{"formula": "FePSe", "sg": "P21/c", "xc": "HSE06", "calculated direct gap Eg^dir [eV]": 1.20}
{"formula": "NaNbTeS", "sg": "R3m", "xc": "r2SCAN", "calculated density [g/cm3]": 5.35, "cohesive energy of the solid [eV/atom]": 4.24}
{"formula": "LiBeB2", "sg": "Cmcm", "xc": "r2SCAN+rVV10", "calculated density [g/cm3]": 1.93, "energy relative to the most stable decomposition products [meV atom⁻¹]": 227, "cohesive energy of the solid [eV/atom]": 4.49, "density of states at the Fermi energy [per eV per atom]": 0.15}
{"formula": "NiIr7", "sg": "P-6m2", "xc": "r2SCAN+rVV10", "calculated E_gap [eV]": 0.00}